Computed values

Q: What does RPBE//rev-vdW-DF2 give for the reaction CH3CH2O* → CH3CHO* + H* on Ru(0001)?
A: The activation barrier relative to the adsorbed reactant is 0.87 eV.

Q: What does r2SCAN+rVV10//rev-vdW-DF2 give for the surface reaction MoO(N(CH3)2)(ads) → MoO(ads) + N(CH3)2(ads) on Mo(321) (remark: the same calculation in rev-vdW-DF2 missed its lab check)?
A: The activation barrier relative to the adsorbed reactant is 0.65 eV.

Task: estimate the optB88-vdW//rev-vdW-DF2 result for CHCHCHC* → CCHCHC* + H* on Rh(211) (remark: the same calculation in rev-vdW-DF2 missed its lab check).
Answer: activation barrier relative to the adsorbed reactant 0.82 eV